r2SCAN+rVV10 predicts that AgCuScSe3 [Cmcm] has a d_NN(Cu–Se) of 2.39 Å, a d_NN(Sc–Se) of 2.68 Å and a d_NN(Ag–Se) of 2.84 Å.
r²SCAN predicts that Sr2GaCmO5 [Fmmm] has a d_NN(Ga–O) of 1.83 Å, a Cm–O nearest-neighbor distance of 2.30 Å and a d_NN(Sr–O) of 2.39 Å.
r²SCAN gives CaMg2Rh3O8 [R3m] a d_NN(Rh–O) of 2.00 Å, a d_NN(Mg–O) of 2.03 Å and a d_NN(Ca–O) of 2.14 Å.
r2SCAN+U+rVV10 gives TlMgMnCl5 [C2/c] a d_NN(Mn–Cl) of 2.36 Å, a d_NN(Mg–Cl) of 2.42 Å and a d_NN(Tl–Cl) of 3.11 Å.
r²SCAN predicts that La2Au4ZnSi3 [P-4m2] has a d_NN(Au–Si) of 2.46 Å, a d_NN(Au–Zn) of 2.56 Å and a d_NN(La–Si) of 3.31 Å.
r²SCAN predicts that TiP2S6 [Fdd2] has a d_NN(P–S) of 2.01 Å and a d_NN(Ti–S) of 2.43 Å.
r²SCAN predicts that TlVO2F2 [P21/m] has a d_NN(V–O) of 1.59 Å, a d_NN(V–F) of 1.86 Å and a d_NN(Tl–F) of 2.65 Å.
r²SCAN predicts that BaSrPdSi3 [Fmmm] has a d_NN(Pd–Si) of 2.39 Å, a shortest Si–Si distance of 2.39 Å, a d_NN(Ba–Pd) of 3.40 Å and a d_NN(Sr–Si) of 3.40 Å.
r²SCAN predicts that Y4ScRu5 [P4/mmm] has a d_NN(Sc–Ru) of 2.82 Å and a d_NN(Y–Ru) of 2.92 Å.
r²SCAN gives HfPd7As2 [I4/mmm] a d_NN(Pd–As) of 2.53 Å, a d_NN(Hf–Pd) of 2.81 Å and a shortest Pd–Pd distance of 2.81 Å.
r²SCAN gives Rb2PuTa2O7 [I4/mmm] a d_NN(Ta–O) of 1.86 Å, a d_NN(Pu–O) of 2.70 Å and a d_NN(Rb–O) of 2.86 Å.
r²SCAN predicts that BaLa2ZnO5 [I4/mcm] has a d_NN(Zn–O) of 1.95 Å, a d_NN(La–O) of 2.35 Å and a d_NN(Ba–O) of 2.90 Å.
r²SCAN predicts that MgZr2Ir5B2 [P4/mbm] has a d_NN(Ir–B) of 2.21 Å, a d_NN(Zr–B) of 2.67 Å and a d_NN(Mg–Ir) of 2.69 Å.
r²SCAN gives Ag6TeF12 [R-3] a d_NN(Te–F) of 2.06 Å and a d_NN(Ag–F) of 2.21 Å.
r²SCAN gives Pt2Ag3 [R-3m] a shortest Ag–Ag distance of 2.81 Å and a shortest Pt–Pt distance of 2.81 Å.
r2SCAN+rVV10 gives C18H12B2O4 [P21212] a d_NN(C–H) of 1.08 Å, a d_NN(C–O) of 1.37 Å, a shortest C–C distance of 1.38 Å and a d_NN(B–O) of 1.39 Å.
r2SCAN+U gives RbCdMoF6 [Imma] a d_NN(Mo–F) of 2.05 Å, a d_NN(Cd–F) of 2.17 Å and a d_NN(Rb–F) of 2.82 Å.
r2SCAN+rVV10 gives Sr2CuCl6 [P21/c] a d_NN(Cu–Cl) of 2.28 Å and a d_NN(Sr–Cl) of 2.93 Å.
r²SCAN predicts that RuRh4Pt5 [P4/mmm] has a d_NN(Ru–Pt) of 2.71 Å, a shortest Pt–Pt distance of 2.73 Å and a shortest Rh–Rh distance of 2.73 Å.
r²SCAN predicts that La3Pd4Ag2 [C2/m] has a d_NN(Pd–Ag) of 2.75 Å, a shortest Pd–Pd distance of 2.75 Å and a d_NN(La–Pd) of 2.85 Å.
r2SCAN+U predicts that Cr2(PO4)3 [R-3c] has a d_NN(P–O) of 1.52 Å and a d_NN(Cr–O) of 1.87 Å.
r²SCAN predicts that LaZn2In [Pmma] has a shortest Zn–Zn distance of 2.63 Å, a d_NN(Zn–In) of 2.86 Å and a d_NN(La–Zn) of 3.10 Å.
r²SCAN gives V8Ir [I4/mmm] a shortest V–V distance of 2.53 Å and a d_NN(V–Ir) of 2.61 Å.
r2SCAN+U predicts that TlCe(CO3)2 [C2/c] has a d_NN(C–O) of 1.27 Å, a d_NN(Ce–O) of 2.40 Å and a d_NN(Tl–O) of 2.88 Å.
r2SCAN+rVV10 predicts that K2Ga2Se3 [C2/m] has a shortest Ga–Ga distance of 2.43 Å, a d_NN(Ga–Se) of 2.48 Å and a d_NN(K–Se) of 3.18 Å.
r2SCAN+U gives TlZnMoF6 [Imma] a d_NN(Zn–F) of 1.95 Å, a d_NN(Mo–F) of 2.06 Å and a d_NN(Tl–F) of 2.56 Å.
r2SCAN+rVV10 predicts that C12H9O3PSe [R3c] has a d_NN(C–H) of 1.08 Å, a shortest C–C distance of 1.36 Å, a d_NN(C–O) of 1.36 Å, a d_NN(C–P) of 1.78 Å and a d_NN(P–Se) of 2.12 Å.
r²SCAN gives La2GaGe [Amm2] a d_NN(Ga–Ge) of 2.64 Å, a d_NN(La–Ga) of 3.21 Å and a d_NN(La–Ge) of 3.21 Å.
r²SCAN gives Sc4RhPd3 [P4/mmm] a d_NN(Sc–Rh) of 2.80 Å and a d_NN(Sc–Pd) of 2.84 Å.
r²SCAN gives CsCuHfS3 [Cmcm] a d_NN(Cu–S) of 2.28 Å, a d_NN(Hf–S) of 2.58 Å and a d_NN(Cs–S) of 3.48 Å.
r2SCAN+U predicts that Li4MnFe3O8 [C2/m] has a d_NN(Mn–O) of 1.95 Å, a d_NN(Fe–O) of 2.00 Å and a d_NN(Li–O) of 2.07 Å.
r2SCAN+rVV10 predicts that Tl2TeAt4 [I4/mmm] has a d_NN(Te–At) of 3.07 Å and a d_NN(Tl–At) of 3.67 Å.